First-principles data

formula  space group  method  result
trigonal Ge3Si2C  P3m1  HISS  elastic stiffness coefficient c33 264.7 GPa; elastic stiffness coefficient c44 71.22 GPa; Voigt-Reuss-Hill Poisson ratio ν_VRH 0.210; Vickers hardness predicted by an empirical model 11.63 GPa; polycrystalline longitudinal sound velocity 6.865 km/s; v_t (polycrystal) 4.159 km/s
tetragonal HfPd2Mn  I4/mmm  PET-OMat-S (machine-learned potential)  E_f -0.50 eV atom⁻¹
BaTeS2  P4mm  DFT (PBEsol)  N(E) within ~0.4 eV of E_F 0.174 states/eV per atom; ω_max(Γ) of the simulation cell 257.8 1/cm
monoclinic Cu2HgSnSe2STe  Cm  vdW-DF3-opt1  volume per atom 24.9 A^3/atom